DFT results

We ran r²SCAN+rVV10 on rock salt AlN with Sc on 16.7% of the cation sites (stress-free, one quasi-random Al40Sc8N48 cell) and found that its volume per cation is 17.57 Å^3. When the reaction O-H* + SiH3(NSi2H6) → O-SiH2(NSi2H6)* + H2 (first ligand exchange) on amorphous SiO2 with 4.1 OH per nm² (1.45 nm² cell) is calculated with ωB97M-V//r²SCAN+rVV10 (remark: r2SCAN+rVV10 missed its lab check on barriers; one patch of a glass that a learned potential made), the Ea from the adsorbed state is 1.74 eV, the relative energy of the transition state (zero = separated reactants) is 0.96 eV, the backward barrier from the adsorbed products is 2.39 eV and the ΔE‡_overall, largest rise from any state to a subsequent one, desorption step included is 1.74 eV. When the reaction [C4H9O3P]H* + HfCl4 → [C4H9O3P]HfCl3* + HCl at a full inhibitor layer of butylphosphonic acid (bound by BuPO3H2 + OH* → PC4H10O3* + H2O; 4.7 per nm²) on amorphous Ta₂O₅ surface with an OH density of 4.7 nm⁻² (1.27 nm² periodic slab, gas held at 10 Pa) is calculated with transition-state theory on r²SCAN+rVV10 (remark: not checked against measurements; one patch of a glass that a learned potential made; the slab has a lower form; with estimated vibrations), the log10 of the site-normalized net reaction rate in s⁻¹ at 150 °C, with competing channels neglected is -5.1, the log10 of the site-normalized net reaction rate in s⁻¹ at 250 °C, with competing channels neglected is -4.3 and the log10 of the site-normalized net reaction rate in s⁻¹ at 350 °C, with competing channels neglected is -3.8. We ran harmonic transition-state theory on r²SCAN+rVV10//rev-vdW-DF2 on CCCC* → 2 C2* on the Si-terminated (112) surface of tetragonal WSi₂ (remark: the same calculation in rev-vdW-DF2 missed its lab check on barriers; the saddle has no imaginary mode on a rigid slab; the surface itself rearranges) and found that its log10 of the rate constant of the forward reaction in s⁻¹ at 200 °C is -6.1, its log10 of the rate constant of the forward reaction in s⁻¹ at 300 °C is -2.6, its log10 of the rate constant of the forward reaction in s⁻¹ at 400 °C is -0.1 and its 300 °C reverse rate constant per site at unit coverages, log10(k/s⁻¹) is 4.0. We ran PBE0-D3(BJ)/SMD//B3LYP-D4 on the cleavage of the Si–N bond in the silicon nitride model cluster Si(NH₂)₂(OH)-NHSiH₃ by aqueous HF₂⁻ in the presence of NH₄⁺ (associative reaction path, 1 M etchant as a preformed complex, 3 added explicit waters) (remark: this method missed its lab check) and found that its free energy of adduct intermediate IM3 with respect to the isolated reactants at 25 °C is -40.2 kJ mol⁻¹, its ΔG‡ of TS4 (H transfer) measured from the separated reactants at 25 °C is -21.6 kJ mol⁻¹, its ΔG(separated reactants → adduct Int4) at 25 °C is -19.7 kJ mol⁻¹, its free energy of the fifth transition state (hydrogen transfer) with respect to the isolated reactants at 25 °C is -11.5 kJ mol⁻¹, its Gibbs energy change from the separated reactants to the fifth intermediate (adduct) at 25 °C is -11.5 kJ mol⁻¹ and its G(TS6, Si-N breaking) − G(separated reactants) at 25 °C is 0.6 kJ mol⁻¹. When the Mg–N complex (MgHf–NO) in m-HfO₂ (charge +2, at a 3-fold site of O, C1 symmetry, local vibrational mode: the highest of 2, mainly a stretch of O-N) is calculated with RPBE at r²SCAN's lattice (remark: its lab check passed, but had no case like this), the harmonic frequency ω is 1133 cm-1. We ran HSE06-D3(BJ)//r²SCAN+rVV10 on the etch reaction InF3(s) + 2 HCOOH(g) → InF(HCOO)2(g) + 2 HF(g) of periodic bulk crystal of InF₃ in R-3c (remark: only r2SCAN+rVV10 has a lab check's verdict) and found that its energy of the overall reaction per atom removed is 2.29 eV. When orthorhombic NbNiB₂ (niobium nickel boride) in Pnma (r²SCAN geometry, b < a < c setting) is calculated with PBEsol + Boltzmann transport with a constant mean free path (remark: the same calculation in r2SCAN missed its lab check; so anisotropic that a polycrystal's value can lie far from the mean), the ordinary Hall effect (OHE) coefficient in a weak a-axis magnetic field at 295 K (negative for electrons) is -11.3 ×10⁻¹⁰ m³/C, the low-field Hall coefficient R0 for H ∥ b at T = 295 K is 3.46 ×10⁻¹⁰ m³/C, the ordinary weak-field Hall coefficient at 295 K with the field along the c axis (negative for electron-like carriers) is 0.682 ×10⁻¹⁰ m³/C and the direction-averaged ordinary low-field Hall coefficient RH at 295 K (negative for electrons) is -2.38 ×10⁻¹⁰ m³/C. When a vacancy on the Hf sublattice (VHf) in orthorhombic HfSi₂ (hafnium silicide) in Cmcm is calculated with r²SCAN + transition-state theory with r²SCAN vibrations (remark: this method missed its lab check on diffusion in compounds; a lower path may exist), the lg D of the migrating defect in the [100] direction (a axis), D in cm² s⁻¹, 300 °C is -48.6. When Co(PF₃)₄* → Co(PF₃)₃* + PF₃* on Al/Co-terminated CoAl(110) is calculated with rev-vdW-DF2 (remark: this method missed its lab check), the reaction barrier measured from the adsorbed reactant is 0.31 eV. We ran transition-state theory on rev-vdW-DF2//r²SCAN+rVV10 on H2O adsorbed on a full inhibitor layer of acetylacetone (enol) (bound by Hacac → C5H7O2* + ½ H2; 3.3 per nm²) on bare Mo(110) slab (1.54 nm² periodic slab, gas held at 10 Pa) (remark: r2SCAN+rVV10 missed its lab check on layers' densities and losses; includes a rearrangement of the surface; the reference surface relaxed to a lower form) and found that its log10 of the equilibrium site occupancy (fraction of sites) by the intact molecule at 250 °C, neglecting reactions is -11.6. When Ce on Si's site in alpha-Si3N4 in P31c (on the 6c site with 4 N neighbours at a mean 1.74 Å) is calculated with DFT-r2SCAN (remark: the spin is unsure), the Ce local moment for q = -2 (PAW sphere) is 1.39 μ_B. When S replacing O (SO) in monoclinic InGaZnO₄ (indium gallium zinc oxide) in P2/m (cation-ordered structure, O site coordinated by 3 In + 1 Zn (mean distance 2.12 Å), total magnetic moment 0 μB for q = +4 and 1 μB for q = +3) is calculated with DFT-HSE06 (remark: it has rearranged away from the named sites; one charge is never the lowest (negative U); an unsure charge correction), the (+4/+3) level relative to the valence band maximum is 2.08 eV and the (+4/+3) level's depth below the conduction band minimum is 0.94 eV. We ran LAK + Landauer transport on the Si-terminated fluorite CoSi2(111) / 3.3 Cl atoms per nm² / Si-terminated fluorite CoSi2(111) junction (listed from the bottom up, close-packed rows parallel, the two leads aligned) (remark: the same calculation in r2SCAN missed its lab check on sharp joins of pure metals; an idealized interface; a lower structure may exist) and found that its AR is 1.31 fΩ m², its average probability of electron reflection is 51.9 % and its Landauer conductance divided by cross-sectional area is 0.3952 ×10¹⁵ S/m². When the vacancy–vacancy complex (VO–VO) in argutite (GeO₂) (minimum-energy configuration at every charge state) is calculated with DFT-HSE06 (remark: not checked against measurements), the hydrostatic strain-induced shift in formation energy for charge state q = 0 at ΔV/V = -1.5% is 44 meV, the hydrostatic strain-induced shift in formation energy for charge state q = 0 at ΔV/V = +1.5% is -107 meV, the strain-induced shift in formation energy under -2% in-plane biaxial strain on (001), charge state q = 0 is 163 meV, the ΔEf (q = 0) at -1% strain under uniaxial stress along [100] is 30 meV and the ΔEf (q = 0) at +1% strain under uniaxial stress along [100] is -37 meV. We ran r²SCAN on HSE06 geometries on Ge replacing Al (GeAl) in AlN (aluminum nitride) (charge 0, spin 1/2, about Cs symmetry, nucleus: Al with 4 N at 1.89 to 1.90 Å, 5.2 Å from the atom with the most spin) (remark: this charge is never the stable one) and found that its ²⁷Al CQ is 1.71 MHz and its Voronoi spin population of the atom is 0.003 electrons.